MnRhCoGa in F-43m, (110) facet, 4.1 Å thick film; PBEsol+DMFT; max. long-lived d moment (PM state) 3.772 μB; highest instantaneous on-site magnetic moment of the d electrons 3.895 μB
K2PdO2 in Cmc21, neutral oxygen vacancy (V_O) (7-fold site), supercell size: 30 atoms; PBEsol+DMFT; max. long-lived d moment (PM state) 0.024 μB; highest instantaneous on-site magnetic moment of the d electrons 0.870 μB
Mg2Ti3AlS8 in R-3m, silver-on-magnesium substitution (Ag_Mg), 1 out of 4; PBEsol+DMFT; max. long-lived d moment (PM state) 0.651 μB; highest instantaneous on-site magnetic moment of the d electrons 1.529 μB
La3MnGa3Ge2 in P-62m, (10-10) facet, 6.2 Å thick film; PBEsol+DMFT (remark: not the ground state); max. long-lived d moment (PM state) 3.021 μB; highest instantaneous on-site magnetic moment of the d electrons 3.280 μB
Sr3Cr2O8 in C2, (100) surface, 12.9 Å film; PBEsol+DMFT; max. long-lived d moment (PM state) 1.752 μB; highest instantaneous on-site magnetic moment of the d electrons 2.198 μB; mass enhancement m*/m 4.207
Ni3N in P6322; PBEsol+DMFT; max. long-lived d moment (PM state) 0.092 μB; highest instantaneous on-site magnetic moment of the d electrons 1.072 μB
ZrCo2Ni4 in I4/mmm, (101) facet, 7.3 Å thick film; PBEsol+DMFT; max. long-lived d moment (PM state) 1.046 μB; highest instantaneous on-site magnetic moment of the d electrons 1.674 μB; mass enhancement m*/m 2.274
MnFe5PdNi3 in P4mm, molybdenum-on-iron substitution (Mo_Fe) (site 2 of 5), 20% Mo-doped; PBEsol+DMFT; max. long-lived d moment (PM state) 3.143 μB; highest instantaneous on-site magnetic moment of the d electrons 3.428 μB